DFT results

| formula | case | method | remark | energy of the pair of substitutional Ta and a vacancy on Rh sites above the most stable state of Ta there [eV] |
|---|---|---|---|---|
| Ta diffusion along the coincidence interface of Rh(111) with Ti-terminated TiN(111) | matched at 16:13 surface cells, rotated by 13.9°, TiN strained by -0.4% and -0.4% | r²SCAN | this method missed its lab check; an idealized interface; metastable, as the host can rebuild around the defect | 1.29 |